PBEsol run on trigonal InVZrC (#164) finished: electron-phonon resistivity at 300 K = 48.5 μΩ-cm
PBEsol run on orthorhombic InTi3C (#65), lattice fixed to that of Ti3InN finished: electron-phonon resistivity at 300 K = 44.1 μΩ-cm
PBEsol run on orthorhombic Zr2HfLu (#65) finished: electron-phonon resistivity at 300 K = 47.0 μΩ-cm
PBEsol run on CaMg2Ag4 (I4/mmm) finished: electron-phonon resistivity at 300 K = 7.8 μΩ-cm
r2SCAN run on PdNiSi2 (Pmc21) finished: electron-phonon resistivity at 300 K = 14.3 μΩ-cm
r2SCAN run on A15 SnMo3 finished: electron-phonon resistivity at 300 K = 17.7 μΩ-cm
PBEsol run on rhombohedral Ga2CuBa (#166) finished: electron-phonon resistivity at 300 K = 34.0 μΩ-cm
r2SCAN run on tetragonal AlZr6Ag (#123), lattice fixed to that of MgZr6Al finished: electron-phonon resistivity at 300 K = 92.9 μΩ-cm
PBEsol run on monoclinic GaZr2Si2 (#15) finished: electron-phonon resistivity at 300 K = 38.6 μΩ-cm
r2SCAN run on hexagonal PdTiSi (#187) finished: electron-phonon resistivity at 300 K = 25.8 μΩ-cm
r2SCAN run on HfTiAgCu (P4mm) finished: electron-phonon resistivity at 300 K = 19.3 μΩ-cm
r2SCAN run on tetragonal AlNi6As (#123) finished: electron-phonon resistivity at 300 K = 38.7 μΩ-cm
r2SCAN run on ScAl2Si (I4/mmm) finished: electron-phonon resistivity at 300 K = 10.9 μΩ-cm
PBEsol run on orthorhombic RhIr2Ru3Mo2 (#38) finished: electron-phonon resistivity at 300 K = 10.3 μΩ-cm
PBEsol run on rhombohedral CuSrGe2 (#166) finished: electron-phonon resistivity at 300 K = 20.5 μΩ-cm
PBEsol run on rhombohedral Zn3AuCa2 (#166) finished: electron-phonon resistivity at 300 K = 14.1 μΩ-cm